When monoclinic LuSc5SiSe3S2 (space group Cm, No. 8) is calculated with DFT-PBEsol, the D(E) averaged from about 0.4 eV below to about 0.4 eV above EF is 0.430 states/eV per atom.